magnesium scandium selenide spinel
functional: r2SCAN+rVV10
volume: 24.6 Å3/atom

Ta₃C₂ (Immm)
functional: r2SCAN
magnetic moment per atom: 0.00 μB per atom

LiCu₁₅Mo₈O₃₂ (C2)
functional: r2SCANh
magnetic moment per atom: 0.00 μB per atom

perovskite cadmium hafnate
functional: HSE06
computed min. direct gap: 4.06 eV

Hg₃Sb₂As₄ (C2/c), (20-1) surface plane
functional: r2SCAN+rVV10
surface energy: 0.44 J/m2

RbScO2 (R-3m)
functional: r2SCAN
B0: 106 GPa

Mg3BN3 (P4/mmm), Ni on B's site
functional: the study of a defect (r2SCAN, against HSE06's band edges)
defect formation energy for a midgap Fermi level, minimized over the allowed atomic chemical potentials: 1.26 eV
E_form (lowest-energy defect site, midgap EF, growth conditions favouring the defect): 1.26 eV

RuCuBe2 (P4/mmm), (211) surface
functional: r2SCAN
vacuum work function: 4.66 eV